Simulation summary

- Sc2HfSe4 [C2/m]: r²SCAN R at λ = 450 nm 26 %, R at λ = 550 nm 18 %, R at λ = 633 nm 21 %, R at λ = 650 nm 25 %
- La₆ZnBi₂ [P6̄2m, No. 189]: r²SCAN+rVV10 magnetic moment on the zinc atom -0.07 μ_B
- Y₆Al₂ON [Fm3̄m, No. 225]: r²SCAN unscreened free-electron (Drude) plasma energy 3.42 eV, lowest plasmon energy 0.76 eV, extent of the optically clear region above the plasmon energy 0.06 eV, quasi-static Q_LSPR (−ε1/ε2) at 633 nm 0.01, solar absorptance of an opaque sample 48 %, daylight transmission at 10 nm thickness 21 %
- K₂Nd₂IrO₇ [R3̄c, No. 167]: r²SCAN total magnetic moment μ_tot excluding 4f electrons 0.00 μB per formula unit
- Ba₃Au₂Zn [P4/mmm, No. 123]: r²SCAN Fermi-level DOS including spin-orbit effects 0.83 per eV per atom
- Y₃In₂Ga₃O₁₂ garnet: r²SCAN average electron effective mass 0.35 m₀
- Ba₃Fe₂HfO₈ [P3̄m1, No. 164]: HSE06 computed band gap Eg 4.17 eV
- Cs₂BaNp₂S₇ [I4/mmm, No. 139]: r²SCAN+rVV10 splitting between the top valence band and the next same-spin band 0.05 eV